| Formula | Space group | Method | Result |
|---|---|---|---|
| Ir2SrO6 | P-31m | r2SCAN | wavenumber of the lowest optical phonon at the Γ point 122 1/cm |
| SrIn2P2 | P63/mmc | r2SCAN+rVV10 | wavenumber of the lowest optical phonon at the Γ point 37 1/cm; highest zone-centre vibrational frequency including the LO shift 320 1/cm |